{"formula": "CrB-type NbB", "xc": "r²SCAN (VASP)", "remark": "not checked against measurements", "a-axis ρ₀λ figure of merit in the constant-mean-free-path approximation [×10⁻¹⁶ Ω m²]": 19.1, "ρ₀λ product along b (constant mean free path approximation) [×10⁻¹⁶ Ω m²]": 12.8, "(ρ₀λ)_c, constant mean free path [×10⁻¹⁶ Ω m²]": 12.7, "product of bulk resistivity and electron mean free path, averaged over current directions, with constant mean free path [×10⁻¹⁶ Ω m²]": 14.3}
{"formula": "YPd3S4", "sg": "Pm-3n", "case": "r2SCAN structure", "xc": "LAK", "resistivity–mean free path product, constant-λ approximation [×10⁻¹⁶ Ω m²]": 28.8}
{"formula": "ZrIrSn", "sg": "P-62m", "case": "r2SCAN structure", "xc": "HSE06", "a-axis ρ₀λ figure of merit in the constant-mean-free-path approximation [×10⁻¹⁶ Ω m²]": 441, "(ρ₀λ)_c, constant mean free path [×10⁻¹⁶ Ω m²]": 14.2, "ρλ product (constant mean free path, from the direction-averaged conductivity) [×10⁻¹⁶ Ω m²]": 40.2}
{"formula": "SrPdCd2", "sg": "Cmcm", "case": "r2SCAN structure, axes a < c < b", "xc": "LAK", "a-axis ρ₀λ figure of merit in the constant-mean-free-path approximation [×10⁻¹⁶ Ω m²]": 14.1, "ρ₀λ product along b (constant mean free path approximation) [×10⁻¹⁶ Ω m²]": 24.8, "(ρ₀λ)_c, constant mean free path [×10⁻¹⁶ Ω m²]": 11.8, "ρλ product (constant mean free path, from the direction-averaged conductivity) [×10⁻¹⁶ Ω m²]": 15.3}
{"formula": "La2MgNi2", "sg": "P4/mbm, #127", "case": "r2SCAN structure", "xc": "HSE06", "a-axis ρ₀λ figure of merit in the constant-mean-free-path approximation [×10⁻¹⁶ Ω m²]": 20.9, "(ρ₀λ)_c, constant mean free path [×10⁻¹⁶ Ω m²]": 14.9, "ρλ product (constant mean free path, from the direction-averaged conductivity) [×10⁻¹⁶ Ω m²]": 18.4}
{"formula": "CaAgBi", "sg": "P6_3/mmc, #194", "case": "r2SCAN structure", "xc": "HSE06", "remark": "without dispersion, so weakly bound layers or chains may lie too far apart; its Fermi surface is small, so slight doping could change this greatly", "a-axis ρ₀λ figure of merit in the constant-mean-free-path approximation [×10⁻¹⁶ Ω m²]": 1380, "(ρ₀λ)_c, constant mean free path [×10⁻¹⁶ Ω m²]": 4120, "ρλ product (constant mean free path, from the direction-averaged conductivity) [×10⁻¹⁶ Ω m²]": 1770}
{"formula": "ZrCd", "sg": "P4/nmm, #129", "case": "r2SCAN structure", "xc": "PBEsol", "a-axis ρ₀λ figure of merit in the constant-mean-free-path approximation [×10⁻¹⁶ Ω m²]": 11.0, "(ρ₀λ)_c, constant mean free path [×10⁻¹⁶ Ω m²]": 21.8, "ρλ product (constant mean free path, from the direction-averaged conductivity) [×10⁻¹⁶ Ω m²]": 13.2}
{"formula": "SrAu5", "sg": "P6/mmm", "case": "r2SCAN structure", "xc": "LAK", "a-axis ρ₀λ figure of merit in the constant-mean-free-path approximation [×10⁻¹⁶ Ω m²]": 16.4, "(ρ₀λ)_c, constant mean free path [×10⁻¹⁶ Ω m²]": 8.36, "ρλ product (constant mean free path, from the direction-averaged conductivity) [×10⁻¹⁶ Ω m²]": 12.4}
{"formula": "LiMgPdSn", "sg": "F-43m", "case": "r2SCAN structure", "xc": "r2SCAN", "resistivity–mean free path product, constant-λ approximation [×10⁻¹⁶ Ω m²]": 12.0}
{"formula": "filled β-Mn-type Mo3Ni2N", "case": "r2SCAN structure", "xc": "HSE06", "resistivity–mean free path product, constant-λ approximation [×10⁻¹⁶ Ω m²]": 42.6}
{"formula": "Sn4As3", "sg": "R-3m, #166", "case": "r2SCAN structure", "xc": "PBEsol", "remark": "without dispersion, so weakly bound layers or chains may lie too far apart", "a-axis ρ₀λ figure of merit in the constant-mean-free-path approximation [×10⁻¹⁶ Ω m²]": 15.4, "(ρ₀λ)_c, constant mean free path [×10⁻¹⁶ Ω m²]": 28.0, "ρλ product (constant mean free path, from the direction-averaged conductivity) [×10⁻¹⁶ Ω m²]": 18.1}
{"formula": "La2Ni2Zn", "sg": "Immm, #71", "case": "r2SCAN structure, axes a < b < c", "xc": "HSE06", "a-axis ρ₀λ figure of merit in the constant-mean-free-path approximation [×10⁻¹⁶ Ω m²]": 14.0, "ρ₀λ product along b (constant mean free path approximation) [×10⁻¹⁶ Ω m²]": 15.8, "(ρ₀λ)_c, constant mean free path [×10⁻¹⁶ Ω m²]": 30.3, "ρλ product (constant mean free path, from the direction-averaged conductivity) [×10⁻¹⁶ Ω m²]": 17.9}
{"formula": "rock-salt LaSb", "sg": "Fm-3m, #225", "case": "r2SCAN structure", "xc": "r²SCAN + spin-orbit coupling", "remark": "without dispersion, so weakly bound layers or chains may lie too far apart; its Fermi surface is small, so slight doping could change this greatly", "resistivity–mean free path product, constant-λ approximation [×10⁻¹⁶ Ω m²]": 184}
{"formula": "LuNi4Sn", "sg": "F-43m, #216", "case": "r2SCAN structure", "xc": "LAK", "resistivity–mean free path product, constant-λ approximation [×10⁻¹⁶ Ω m²]": 15.3}
{"formula": "cubic ZrN", "xc": "PBEsol", "remark": "not checked against measurements", "resistivity–mean free path product, constant-λ approximation [×10⁻¹⁶ Ω m²]": 6.58}
{"formula": "CeMg2Si2-type BaPd2As2", "case": "r2SCAN structure", "xc": "LAK", "a-axis ρ₀λ figure of merit in the constant-mean-free-path approximation [×10⁻¹⁶ Ω m²]": 19.1, "(ρ₀λ)_c, constant mean free path [×10⁻¹⁶ Ω m²]": 36.2, "ρλ product (constant mean free path, from the direction-averaged conductivity) [×10⁻¹⁶ Ω m²]": 22.7}
{"formula": "δ-ZrH2", "case": "r2SCAN structure", "xc": "HSE06", "remark": "the lattice has imaginary phonons at 295 K in one or more functionals", "resistivity–mean free path product, constant-λ approximation [×10⁻¹⁶ Ω m²]": 13.4}
{"formula": "Sr3Sn5", "sg": "Cmcm", "case": "r2SCAN structure, axes b < a < c", "xc": "r2SCAN", "a-axis ρ₀λ figure of merit in the constant-mean-free-path approximation [×10⁻¹⁶ Ω m²]": 46.8, "ρ₀λ product along b (constant mean free path approximation) [×10⁻¹⁶ Ω m²]": 28.4, "(ρ₀λ)_c, constant mean free path [×10⁻¹⁶ Ω m²]": 28.3, "ρλ product (constant mean free path, from the direction-averaged conductivity) [×10⁻¹⁶ Ω m²]": 32.6}
{"formula": "D0a Cu3Al", "case": "r2SCAN structure, axes a < c < b", "xc": "LAK", "a-axis ρ₀λ figure of merit in the constant-mean-free-path approximation [×10⁻¹⁶ Ω m²]": 6.74, "ρ₀λ product along b (constant mean free path approximation) [×10⁻¹⁶ Ω m²]": 8.83, "(ρ₀λ)_c, constant mean free path [×10⁻¹⁶ Ω m²]": 8.14, "ρλ product (constant mean free path, from the direction-averaged conductivity) [×10⁻¹⁶ Ω m²]": 7.81}
{"formula": "Hf3Ni4Ge4", "sg": "Immm, #71", "case": "r2SCAN structure, axes a < b < c", "xc": "LAK", "a-axis ρ₀λ figure of merit in the constant-mean-free-path approximation [×10⁻¹⁶ Ω m²]": 28.5, "ρ₀λ product along b (constant mean free path approximation) [×10⁻¹⁶ Ω m²]": 40.6, "(ρ₀λ)_c, constant mean free path [×10⁻¹⁶ Ω m²]": 57.8, "ρλ product (constant mean free path, from the direction-averaged conductivity) [×10⁻¹⁶ Ω m²]": 39.0}
{"formula": "LuB2C", "sg": "Pbam, #55", "case": "r2SCAN structure, axes c < a < b", "xc": "r2SCAN", "a-axis ρ₀λ figure of merit in the constant-mean-free-path approximation [×10⁻¹⁶ Ω m²]": 19.7, "ρ₀λ product along b (constant mean free path approximation) [×10⁻¹⁶ Ω m²]": 27.8, "(ρ₀λ)_c, constant mean free path [×10⁻¹⁶ Ω m²]": 12.8, "ρλ product (constant mean free path, from the direction-averaged conductivity) [×10⁻¹⁶ Ω m²]": 18.2}
{"formula": "stage-1 KC8", "case": "r2SCAN structure, axes a < b < c", "xc": "r2SCAN", "a-axis ρ₀λ figure of merit in the constant-mean-free-path approximation [×10⁻¹⁶ Ω m²]": 13.7, "ρ₀λ product along b (constant mean free path approximation) [×10⁻¹⁶ Ω m²]": 13.8, "(ρ₀λ)_c, constant mean free path [×10⁻¹⁶ Ω m²]": 187, "ρλ product (constant mean free path, from the direction-averaged conductivity) [×10⁻¹⁶ Ω m²]": 19.9}
{"formula": "La2PBr2", "sg": "P-3m1", "case": "r2SCAN structure", "xc": "r2SCAN", "remark": "without dispersion, so weakly bound layers or chains may lie too far apart", "a-axis ρ₀λ figure of merit in the constant-mean-free-path approximation [×10⁻¹⁶ Ω m²]": 23.1, "(ρ₀λ)_c, constant mean free path [×10⁻¹⁶ Ω m²]": 2540, "ρλ product (constant mean free path, from the direction-averaged conductivity) [×10⁻¹⁶ Ω m²]": 34.5}
{"formula": "CuAu3", "sg": "Pm-3m, #221", "xc": "r²SCAN + spin-orbit coupling", "remark": "not checked against measurements", "resistivity–mean free path product, constant-λ approximation [×10⁻¹⁶ Ω m²]": 11.0}